Calculated properties

ZnTiTeO6 [P-31c] by r2SCAN + SOC -> SOC-induced valence-band spin splitting 0.00 meV, coefficient α of the SOC-induced valence-band spin splitting 0.00 eV Å, spin splitting of the conduction band 0.00 meV, conduction-band spin-splitting coefficient α 0.00 eV Å
Na2ZnSi2S6 [Cc] by r2SCAN + SOC -> SOC-induced valence-band spin splitting 0.00 meV, spin splitting of the conduction band 1 meV
Ba3AlN3 [P2_1/c] by r2SCAN + SOC -> SOC-induced valence-band spin splitting 0.00 meV, coefficient α of the SOC-induced valence-band spin splitting 0.00 eV Å, spin splitting of the conduction band 0.00 meV, conduction-band spin-splitting coefficient α 0.00 eV Å
beta-AgI [P63mc] by r2SCAN + SOC -> SOC-induced valence-band spin splitting 0.00 meV, spin splitting of the conduction band 0.00 meV
Ag3VSe3S [R3m] by r2SCAN + SOC -> SOC-induced valence-band spin splitting 4 meV, coefficient α of the SOC-induced valence-band spin splitting 0.16 eV Å, spin splitting of the conduction band 0.00 meV
Rb3Bi5Cu2S10 [Pnnm] by r2SCAN + SOC -> SOC-induced valence-band spin splitting 0.00 meV, coefficient α of the SOC-induced valence-band spin splitting 0.00 eV Å, spin splitting of the conduction band 0.00 meV, conduction-band spin-splitting coefficient α 0.00 eV Å
RhVO4 [I4_1md] by r2SCAN + SOC -> SOC-induced valence-band spin splitting 0.00 meV, spin splitting of the conduction band 0.00 meV
HgP2 [R3m] by r2SCAN + SOC -> SOC-induced valence-band spin splitting 12 meV, spin splitting of the conduction band 0.00 meV, conduction-band spin-splitting coefficient α 0.07 eV Å
RbCdP [P6_3/mmc] by r2SCAN + SOC -> SOC-induced valence-band spin splitting 0.00 meV, coefficient α of the SOC-induced valence-band spin splitting 0.00 eV Å, spin splitting of the conduction band 0.00 meV, conduction-band spin-splitting coefficient α 0.00 eV Å
BaY2TiN4 [Cmcm] by r2SCAN + SOC -> SOC-induced valence-band spin splitting 0.00 meV, coefficient α of the SOC-induced valence-band spin splitting 0.00 eV Å, spin splitting of the conduction band 0.00 meV, conduction-band spin-splitting coefficient α 0.00 eV Å
ordered PtTe0.5Se1.5 [C2/m] by r2SCAN + SOC -> SOC-induced valence-band spin splitting 0.00 meV, coefficient α of the SOC-induced valence-band spin splitting 0.00 eV Å, spin splitting of the conduction band 0.00 meV, conduction-band spin-splitting coefficient α 0.00 eV Å
C11H16O8 [P2_1] by r2SCAN + SOC -> SOC-induced valence-band spin splitting 0.00 meV, spin splitting of the conduction band 0.00 meV
Cs2HfI5Cl [I4mm] by r2SCAN + SOC -> SOC-induced valence-band spin splitting 0.00 meV, coefficient α of the SOC-induced valence-band spin splitting 0.09 eV Å, spin splitting of the conduction band 0.00 meV
C6H4BrClO [P2_1/c] by r2SCAN + SOC -> SOC-induced valence-band spin splitting 0.00 meV, coefficient α of the SOC-induced valence-band spin splitting 0.00 eV Å, spin splitting of the conduction band 0.00 meV, conduction-band spin-splitting coefficient α 0.00 eV Å
BaLaAuTeS2 [Cmcm] by r2SCAN + SOC -> SOC-induced valence-band spin splitting 0.00 meV, coefficient α of the SOC-induced valence-band spin splitting 0.00 eV Å, spin splitting of the conduction band 0.00 meV, conduction-band spin-splitting coefficient α 0.00 eV Å
finnemanite (Pb5As3O9Cl) by r2SCAN + SOC -> SOC-induced valence-band spin splitting 0.00 meV, coefficient α of the SOC-induced valence-band spin splitting 0.00 eV Å, spin splitting of the conduction band 0.00 meV, conduction-band spin-splitting coefficient α 0.00 eV Å
NaCa2Cl5 [Cmcm] by r2SCAN + SOC -> SOC-induced valence-band spin splitting 0.00 meV, coefficient α of the SOC-induced valence-band spin splitting 0.00 eV Å, spin splitting of the conduction band 0.00 meV, conduction-band spin-splitting coefficient α 0.00 eV Å
BaSr2PbS4 [Imma] by r2SCAN + SOC -> SOC-induced valence-band spin splitting 0.00 meV, coefficient α of the SOC-induced valence-band spin splitting 0.00 eV Å, spin splitting of the conduction band 0.00 meV, conduction-band spin-splitting coefficient α 0.00 eV Å
ordered BiSBr0.5Cl0.5 [Pmm2] by r2SCAN + SOC -> SOC-induced valence-band spin splitting 42 meV, spin splitting of the conduction band 110 meV
C11H14ClNO3S [P-1] by r2SCAN + SOC -> SOC-induced valence-band spin splitting 0.00 meV, coefficient α of the SOC-induced valence-band spin splitting 0.00 eV Å, spin splitting of the conduction band 0.00 meV, conduction-band spin-splitting coefficient α 0.00 eV Å
Na2YBiS4 [P2/m] by r2SCAN + SOC -> SOC-induced valence-band spin splitting 0.00 meV, coefficient α of the SOC-induced valence-band spin splitting 0.00 eV Å, spin splitting of the conduction band 0.00 meV, conduction-band spin-splitting coefficient α 0.00 eV Å
Ca2AlO3F [P4/nmm] by r2SCAN + SOC -> SOC-induced valence-band spin splitting 0.00 meV, coefficient α of the SOC-induced valence-band spin splitting 0.00 eV Å, spin splitting of the conduction band 0.00 meV, conduction-band spin-splitting coefficient α 0.00 eV Å
CeScO3Cl [C2/m] by r2SCAN + SOC -> SOC-induced valence-band spin splitting 0.00 meV, coefficient α of the SOC-induced valence-band spin splitting 0.00 eV Å, spin splitting of the conduction band 0.00 meV, conduction-band spin-splitting coefficient α 0.00 eV Å
RbCuZnS2 [Cmme] by r2SCAN + SOC -> SOC-induced valence-band spin splitting 0.00 meV, coefficient α of the SOC-induced valence-band spin splitting 0.00 eV Å, spin splitting of the conduction band 0.00 meV, conduction-band spin-splitting coefficient α 0.00 eV Å
AcBr2F [R3m] by r2SCAN + SOC -> SOC-induced valence-band spin splitting 0.00 meV, spin splitting of the conduction band 0.00 meV
Ba2AgGaS4 [P2_1/c] by r2SCAN + SOC -> SOC-induced valence-band spin splitting 0.00 meV, coefficient α of the SOC-induced valence-band spin splitting 0.00 eV Å, spin splitting of the conduction band 0.00 meV, conduction-band spin-splitting coefficient α 0.00 eV Å
SrO [P6_3/mmc] by r2SCAN + SOC -> SOC-induced valence-band spin splitting 0.00 meV, coefficient α of the SOC-induced valence-band spin splitting 0.00 eV Å, spin splitting of the conduction band 0.00 meV, conduction-band spin-splitting coefficient α 0.00 eV Å
Sr2ZnO2Br2 [I4/mmm] by r2SCAN + SOC -> SOC-induced valence-band spin splitting 0.00 meV, coefficient α of the SOC-induced valence-band spin splitting 0.00 eV Å, spin splitting of the conduction band 0.00 meV, conduction-band spin-splitting coefficient α 0.00 eV Å
Na2ZrPoO6 [R-3] by r2SCAN + SOC -> SOC-induced valence-band spin splitting 0.00 meV, coefficient α of the SOC-induced valence-band spin splitting 0.00 eV Å, spin splitting of the conduction band 0.00 meV, conduction-band spin-splitting coefficient α 0.00 eV Å
YAs3S6 [P21/m] by r2SCAN + SOC -> SOC-induced valence-band spin splitting 0.00 meV, coefficient α of the SOC-induced valence-band spin splitting 0.00 eV Å, spin splitting of the conduction band 0.00 meV, conduction-band spin-splitting coefficient α 0.00 eV Å
Sb4O4(SO4)(OH)2 [Pca21] by r2SCAN + SOC -> SOC-induced valence-band spin splitting 0.00 meV, spin splitting of the conduction band 7 meV, conduction-band spin-splitting coefficient α 0.15 eV Å
C9H8N2S5 [P-1] by r2SCAN + SOC -> SOC-induced valence-band spin splitting 0.00 meV, coefficient α of the SOC-induced valence-band spin splitting 0.00 eV Å, spin splitting of the conduction band 0.00 meV, conduction-band spin-splitting coefficient α 0.00 eV Å